First-principles data

Task: estimate the r²SCAN result for Cu8In2S9 (P-3m1).
Answer: magnetic moment per atom 0.00 μB/atom

Task: estimate the GGA-PBE result for Y2Pt2BiSb (P-4m2).
Answer: magnetic moment per atom 0.00 μB/atom

Q: What does GGA-PBE give for Li5GaS4 (P2_1/m, #11)?
A: The magnetic moment per atom is 0.00 μB/atom.

Task: estimate the GGA-PBE result for magnesium oxide.
Answer: magnetic moment per atom 0.00 μB/atom

Task: estimate the GGA-PBE result for Mg7Si2Te3 (Imm2, #44).
Answer: magnetic moment per atom 0.00 μB/atom

Task: estimate the r²SCAN+rVV10 result for YbMg2Sb2 (P-3m1, #164).
Answer: magnetic moment per atom 0.00 μB/atom

Q: What does r²SCAN give for Y2Ni2C (P6_3/mmc, #194)?
A: The magnetic moment per atom is 0.00 μB/atom.

Task: estimate the GGA-PBE result for HfZrCo4 (F-43m, #216).
Answer: magnetic moment per atom 0.31 μB/atom

Task: estimate the GGA-PBE result for GaCrO3 (R3c, #161).
Answer: magnetic moment per atom 0.60 μB/atom

Task: estimate the r²SCAN result for YPtCd2 (Pnma, #62).
Answer: magnetic moment per atom 0.00 μB/atom

Q: What does GGA-PBE give for K2AuOI (Imma, #74)?
A: The magnetic moment per atom is 0.00 μB/atom.

Q: What does GGA-PBE give for LaYSc2O6 (Pmn21)?
A: The magnetic moment per atom is 0.00 μB/atom.

Q: What does r²SCAN give for K2HfSb2 (Ibam, #72)?
A: The magnetic moment per atom is 0.00 μB/atom.

Task: estimate the r²SCAN+rVV10 result for KLiSc2Se4 (R-3m, #166).
Answer: magnetic moment per atom 0.00 μB/atom

Task: estimate the r²SCAN result for UFeSi (Pnma) (remark: the magnetic order is undecided).
Answer: magnetic moment per atom 0.18 μB/atom

Q: What does GGA-PBE give for Li2ZrS3 (C2/c)?
A: The magnetic moment per atom is 0.00 μB/atom.